DFT results

Within mBEEF, Pb2CGe (space group No. 122) is found to have a computed bandgap energy of 0.00 eV. Within HISS, Heusler Co2MnGa (+4.5% uniaxial strain along [111]) (remark: doubtful) is found to have an average volume per atom of 14.4 A^3/atom. Within PET-OMat-S (machine-learned potential), AuMgBi (space group No. 12) (on the lattice of AgMgBi) is found to have a lowest optical-branch frequency at the BZ center (negative for an imaginary mode) of 19.00 cm⁻¹. Within DFT-PBEsol, RbNaZn2P2 (space group No. 164) is found to have a Debye temperature Θ_D from the average sound velocity of 326.0 K. Within LDA (VWN), HfTiSi (space group I4/mmm) is found to have a DOS within ~0.2 eV of E_F of 0.884 states/eV per atom. Within SCAN0, ScTlSnBr6 (space group No. 149) (+1.5% uniaxial strain along [1-100]) is found to have a computed bandgap energy of 4.47 eV. Ga4AsPSb2 (space group No. 82) (+0.5% uniaxial strain along [100]) was studied in PET-OMAD-S (machine-learned potential), where its lowest optical-branch frequency at the BZ center (negative for an imaginary mode) equals 67.17 cm⁻¹. P2O2S (space group P-3m1) was studied in DFT-PBEsol, where its enthalpy of formation equals -0.59 eV/atom. ZnHgSeTe (space group No. 8) was studied in DFT-HSE06, where its average volume per atom equals 29.1 A^3/atom. Within DFT (LDA), Sn7C (space group No. 25) (+1.5% uniaxial strain along [001]) is found to have an average volume per atom of 27.8 A^3/atom. Within r2SCAN+SOC, Ti4RuPd (space group No. 123) is found to have a DOS within ~0.2 eV of E_F of 0.660 states/eV per atom. NaCa2SbO (space group P4/mmm) was studied in DFT (LDA), where its elastic stiffness c33 equals 122.8 GPa, its elastic stiffness c44 equals 48.33 GPa, its isotropic Poisson ratio (VRH) equals 0.187, its longitudinal sound speed in the polycrystalline material equals 5.701 km/s, its transverse sound velocity v_t of the polycrystalline aggregate equals 3.537 km/s and its Debye temperature Θ_D from the average sound velocity equals 427.7 K. Ba4ZnCd (space group Cmmm) was studied in DFT-HSE06, where its DOS within ~0.2 eV of E_F equals 0.880 states/eV per atom, its Hill-averaged shear modulus G_H equals 9.71 GPa, its E_VRH equals 23.64 GPa, its isotropic Poisson ratio (VRH) equals 0.217, its longitudinal sound speed in the polycrystalline material equals 2.494 km/s and its transverse sound velocity v_t of the polycrystalline aggregate equals 1.499 km/s. SrCO3 (space group No. 155) was studied in r2SCAN+D3(BJ), where its computed min. direct gap equals 5.307 eV. Within DFT-HSE06, Nb5W3 (space group No. 155) is found to have an average volume per atom of 17.4 A^3/atom. Within DFT-HSE06, SrCaO4 (space group C2) (-1.5% biaxial strain in the (001) plane) is found to have a computed bandgap energy of 5.10 eV. Within r2SCAN+rVV10, Ge3S5Te (space group No. 157) is found to have an enthalpy of formation of -0.25 eV/atom. TiNbAl (space group No. 194) (+2.4% shear strain between [11-20] and [1-100]) was studied in DFT-PBEsol (remark: without LO-TO splitting), where its top zone-centre optical mode equals 361 cm⁻¹. RbRhS2 (space group R-3m) was studied in DFT-r2SCAN, where its direction-averaged hole mass m_h (harmonic mean) equals 1.159 m_0. Within rVV10, GaCl3 (space group P-1) (at 1.5 GPa) is found to have a lowest optical-branch frequency at the BZ center (negative for an imaginary mode) of 52.46 cm⁻¹. Ba4SiGeTe8 (space group No. 6) was studied in DFT-HSE06, where its average volume per atom equals 38.4 A^3/atom. Within HSE06+D3, InSe (space group C2/m) (-0.75% biaxial strain in the (100) plane) is found to have an average volume per atom of 27.9 A^3/atom. monoclinic AlNbO4 was studied in DFT-PBEsol (remark: without LO-TO splitting), where its top zone-centre optical mode equals 921 cm⁻¹. Within PET-OMat-S (machine-learned potential), ZnTe (+2.4% uniaxial strain along [001], other dimensions held) is found to have a total energy per atom referenced to zero strain of 2.985 meV per atom and a uniaxial stress (tension positive) of 1.330 GPa.